DFT results

According to SevenNet-0 (machine-learned potential), the Mn$_{Sn}$ defect in fluorite-type PtSn$_{2}$ (1 out of 16) has a substitutional energy of 0.37 eV.

According to BEEF-vdW, AlGa3S4I4 (Cm) has an orientationally averaged effective hole mass (harmonic average) of 0.889 m_e and a ΔH$_{mix}$ relative to GaSI (Pmn21) and AlSI (Pmn21) of 0.837 meV atom⁻¹.

At the PET-OMat-S (machine-learned potential) level, Mo substituting for Al in AlN (Fm-3m) (1 in 27) shows a substitutional energy of 4.06 eV.

At the HSE06 level, the Zn$_{Mn}$ defect in tetragonal Cs$_{2}$MnF$_{5}$ (P4/mmm) (1 out of 4) (remark: not the ground state) shows an a-axis length of 6.565 Å, a c-axis lattice parameter of 4.197 Å, a mean dopant–neighbour distance over the 4 closest atoms of 2.015 Å and an atomic volume change ΔΩ/Ω$_{0}$ of 0.955 %.